Simulation summary

- bare TiN(100) surface, MoOCl4 adsorbed on a full inhibitor layer of butylphosphonic acid (bound by BuPO3H2 → PC4H10O3* + ½ H2; 5.6 per nm²), 1.78 nm² surface unit cell: transition-state theory on optB88-vdW//r2SCAN+rVV10 (remark: not checked against measurements; each molecule is taken to wait as the bound ion; the adsorbed precursor is ionized, so this holds only at about one per cell; with estimated vibrations) Arrhenius E_des for intact molecular desorption at 400 °C 1.27 eV, decadic logarithm of the molecular desorption rate constant in s⁻¹ at 250 °C 4.3, decadic logarithm of the molecular desorption rate constant in s⁻¹ at 400 °C 7.1, decadic logarithm of the molecular desorption rate constant in s⁻¹ at 550 °C 8.8
- a-SiO2 (4.1 OH/nm²), tricarbonyl(trimethylenemethane)ruthenium adsorbed on a full inhibitor layer of pivalic acid (bound by tBuCOOH + OH* → C5H9O2* + H2O; 2.8 per nm²), less one molecule per cell,, 1.45 nm² surface unit cell: transition-state theory on ωB97M-V//r2SCAN+rVV10 (remark: not checked against measurements; one patch of a glass that a learned potential made; the slab has a lower form; with estimated vibrations) Arrhenius E_des for intact molecular desorption at 250 °C 0.64 eV, decadic logarithm of the molecular desorption rate constant in s⁻¹ at 150 °C 9.9, decadic logarithm of the molecular desorption rate constant in s⁻¹ at 250 °C 11.3, decadic logarithm of the molecular desorption rate constant in s⁻¹ at 350 °C 12.3
- bare (110) face of molybdenum, MoCl5 adsorbed on a full inhibitor layer of ethanol (bound by EtOH → C2H5O* + ½ H2; 5.9 per nm²), 1.54 nm² surface unit cell: transition-state theory on r2SCAN+rVV10 (remark: not checked against measurements; the adsorbed precursor is ionized, so this holds only at about one per cell; with estimated vibrations) Arrhenius E_des for intact molecular desorption at 400 °C 2.50 eV, log10 of the pre-exponential factor for molecular desorption in s⁻¹ at 400 °C 16.8, decadic logarithm of the molecular desorption rate constant in s⁻¹ at 250 °C -7.3, decadic logarithm of the molecular desorption rate constant in s⁻¹ at 400 °C -1.9, decadic logarithm of the molecular desorption rate constant in s⁻¹ at 550 °C 1.5
- amorphous HfO2 with 6.7 OH per nm², H2O adsorbed on a full inhibitor layer of trimethoxy(propyl)silane (bound by Si(nPr)(OMe)3 + H* → SiC5H13O2* + CH4O; 2.5 per nm²), 1.19 nm² cell: transition-state theory on optB88-vdW//r2SCAN+rVV10 (remark: r2SCAN+rVV10 missed its lab check on layers' densities and losses; one patch of a glass that a learned potential made) Arrhenius E_des for intact molecular desorption at 250 °C 0.51 eV, decadic logarithm of the molecular desorption rate constant in s⁻¹ at 150 °C 9.9, decadic logarithm of the molecular desorption rate constant in s⁻¹ at 250 °C 11.1, decadic logarithm of the molecular desorption rate constant in s⁻¹ at 350 °C 11.9, decadic logarithm of the molecular desorption rate constant in s⁻¹ at 450 °C 12.4
- amorphous Al2O3 with 7.2 OH per nm², dicarbonyl(methylcyclopentadienyl)(nitrosyl)molybdenum adsorbed on a full inhibitor layer of (dimethylamino)trimethylsilane (bound by SiMe3(NMe2) + H* → SiC3H9* + C2H7N; 2.7 per nm²), less one molecule per cell,, 1.11 nm² cell: transition-state theory on optB88-vdW//r2SCAN+rVV10 (remark: not checked against measurements; one patch of a glass that a learned potential made; the slab has a lower form; with estimated vibrations) Arrhenius E_des for intact molecular desorption at 250 °C 0.98 eV, decadic logarithm of the molecular desorption rate constant in s⁻¹ at 150 °C 7.9, decadic logarithm of the molecular desorption rate constant in s⁻¹ at 250 °C 10.2, decadic logarithm of the molecular desorption rate constant in s⁻¹ at 350 °C 11.7
- bare (0001) face of ruthenium, isopropoxodimethylaluminium adsorbed on a full inhibitor layer of aniline (bound by aniline → C6H6N* + ½ H2; 1.9 per nm²), less one molecule per cell,, 1.57 nm² surface unit cell: transition-state theory on r2SCAN+rVV10 (remark: not checked against measurements; with estimated vibrations) Arrhenius E_des for intact molecular desorption at 250 °C 2.49 eV, log10 of the pre-exponential factor for molecular desorption in s⁻¹ at 250 °C 19.6, decadic logarithm of the molecular desorption rate constant in s⁻¹ at 150 °C -10.1, decadic logarithm of the molecular desorption rate constant in s⁻¹ at 250 °C -4.4, decadic logarithm of the molecular desorption rate constant in s⁻¹ at 350 °C -0.5
- bare (110) face of tungsten, HfI4 adsorbed, 1.13 nm² surface unit cell: transition-state theory on optB88-vdW//r2SCAN+rVV10 (remark: not checked against measurements) Arrhenius E_des for intact molecular desorption at 250 °C 4.53 eV, decadic logarithm of the molecular desorption rate constant in s⁻¹ at 150 °C -36.0, decadic logarithm of the molecular desorption rate constant in s⁻¹ at 250 °C -25.7, decadic logarithm of the molecular desorption rate constant in s⁻¹ at 350 °C -18.7, decadic logarithm of the molecular desorption rate constant in s⁻¹ at 450 °C -13.7
- hydroxylated m-ZrO2(-111) slab carrying 4.5 bridging OH per nm², tricarbonyl(1,3-cyclohexadiene)ruthenium adsorbed, 1.33 nm² surface unit cell: transition-state theory on optB88-vdW//r2SCAN+rVV10 (remark: not checked against measurements) Arrhenius E_des for intact molecular desorption at 250 °C 0.78 eV, decadic logarithm of the molecular desorption rate constant in s⁻¹ at 150 °C 8.9, decadic logarithm of the molecular desorption rate constant in s⁻¹ at 250 °C 10.7, decadic logarithm of the molecular desorption rate constant in s⁻¹ at 350 °C 11.9, decadic logarithm of the molecular desorption rate constant in s⁻¹ at 450 °C 12.8
- amorphous Si3N4 with 4.3 NH2 and 4.3 NH per nm², H2O adsorbed on a full inhibitor layer of methanesulfonic acid (bound by MeSO3H + NH2* → CH3SO3* + NH3; 3.4 per nm²), 1.16 nm² cell: transition-state theory on rev-vdW-DF2//r2SCAN+rVV10 (remark: r2SCAN+rVV10 missed its lab check on layers' densities and losses; one patch of a glass that a learned potential made; the slab has a lower form) Arrhenius E_des for intact molecular desorption at 250 °C 0.44 eV, decadic logarithm of the molecular desorption rate constant in s⁻¹ at 150 °C 10.3, decadic logarithm of the molecular desorption rate constant in s⁻¹ at 250 °C 11.3, decadic logarithm of the molecular desorption rate constant in s⁻¹ at 350 °C 12.0, decadic logarithm of the molecular desorption rate constant in s⁻¹ at 450 °C 12.5
- clean C54-TiSi2(001), HfCl4 adsorbed on a full inhibitor layer of ethanol (bound by EtOH → C2H5O* + H*; 5.1 per nm²), less one molecule per cell,, 1.57 nm² surface unit cell: transition-state theory on rev-vdW-DF2//r2SCAN+rVV10 (remark: not checked against measurements; the slab has a lower form; with estimated vibrations) Arrhenius E_des for intact molecular desorption at 250 °C 0.38 eV, decadic logarithm of the molecular desorption rate constant in s⁻¹ at 150 °C 11.9, decadic logarithm of the molecular desorption rate constant in s⁻¹ at 250 °C 12.8
- amorphous TiO2 with 4.1 OH per nm², tetrakis(dimethylamido)hafnium adsorbed on a full inhibitor layer of trimethoxy(propyl)silane (bound by Si(nPr)(OMe)3 + H* → SiC5H13O2* + CH4O; 2.0 per nm²), less one molecule per cell,, 1.46 nm² cell: transition-state theory on rev-vdW-DF2//r2SCAN+rVV10 (remark: not checked against measurements; one patch of a glass that a learned potential made; with estimated vibrations) Arrhenius E_des for intact molecular desorption at 250 °C 0.75 eV, decadic logarithm of the molecular desorption rate constant in s⁻¹ at 150 °C 10.1, decadic logarithm of the molecular desorption rate constant in s⁻¹ at 250 °C 11.8, decadic logarithm of the molecular desorption rate constant in s⁻¹ at 350 °C 13.0